Simulation summary

Q: What does HISS give for BaSrCuAg (#216) (in the unit cell of BaSrPdAg)?
A: The calculated band gap is 0.00 eV.

Task: estimate the r2SCAN+D3(BJ)-ATM+SOC result for Hg2STe (#156).
Answer: calculated band gap 0.00 eV

Q: What does optB86b-vdW give for TiHg (#51) (in the unit cell of TiAu)?
A: The calculated band gap is 0.00 eV.

Q: What does r2SCAN give for Al4AsSe3 (#139) (in the unit cell of Al4AsS3)?
A: The calculated band gap is 0.00 eV.

Q: What does HSE06 give for Ta3W2Mo (#123)?
A: The calculated band gap is 0.00 eV.

Task: estimate the HSEsol result for Sb3AlP3As (#38).
Answer: calculated band gap 0.00 eV

Task: estimate the r2SCAN result for BaPtSn3 (#107).
Answer: calculated band gap 0.00 eV

Q: What does rVV10 give for GaAlN2 (#129)?
A: The calculated band gap is 1.56 eV.